First-principles data

LAK on r²SCAN geometries predicts that an In atom (neighbours O at 2.06, 2.10, 2.10, 2.28 and 2.36 Å; nearest metal Ga at 2.96 Å; 2.15 Å from the defect) at an O vacancy (charge +1; the missing O was bonded to 2 In and 1 Ga; nearest metals Ga at 1.9 Å, In at 2.1 Å, In at 3.0 Å, Ga at 3.7 Å and Ga at 3.7 Å) in InGaZnO4 (amorphous) (remark: a learned potential made the glass; it may ionize in a larger cell; this form is never the stable one in HSE06) has a Ns↑ − Ns↓ in the atom's PAW sphere of 0.021 electrons, a p spin population ρp inside the atom's PAW sphere of 0.025 electrons and a d-orbital spin population in the atom's PAW sphere of 0.009 electrons.